Calculated properties

Within r2SCAN ΔSCF on r2SCAN+rVV10 geometries, an N atom (bonded to 2 C and Ta; N-C 1.45 to 1.46 Å, N-Ta 1.94 Å; one of 2 alike) of intact adsorbed Ta(NMe2)5 on fluorinated monoclinic HfO2(-111), with 18.3 F per nm² (coverage 0.76 per nm²) (remark: not checked against measurements; the surface is metastable, as it has a lower form; a bond of the surface opens) is found to have a core-level N 1s binding-energy shift (relative to N bonded to 2 C and Ta in gaseous Ta(NMe2)5, a mean over 5 such atoms) of 3.57 eV, an initial-state part of the N 1s shift (relative to N bonded to 2 C and Ta in gaseous Ta(NMe2)5, a mean over 5 such atoms) of 4.36 eV and a final-state (screening) part of the N 1s shift (relative to N bonded to 2 C and Ta in gaseous Ta(NMe2)5, a mean over 5 such atoms) of -0.79 eV.
Within HSE06 ΔSCF on r2SCAN geometries, the Hf-Ga pair (Hf_Al–Ga_Al) in AlN (charge -1, atom: N with 3 Al at 1.79 to 1.95 Å and 1 Hf at 2.02 Å, 2.0 Å from the defect) (remark: such values missed their lab check) is found to have a core-level N 1s binding-energy shift (relative to the perfect crystal) of -2.09 eV.